Computed values

With HSE03, we obtain for Sn4GePb3 in Pmm2 a computed Eg of 0.00 eV.
Calculations on tetragonal Cu1 Lu3 Sb2 Te2 in P-4m2 with PBEsol yield a computed Eg of 0.82 eV.